Ge3SSe2 (Immm) by DFT (PBEsol) (remark: without LO-TO splitting) => highest Γ-point phonon frequency 190 1/cm
B2NP (Cmm2) by PBE+D3(BJ) (remark: without LO-TO splitting) => highest Γ-point phonon frequency 1245 1/cm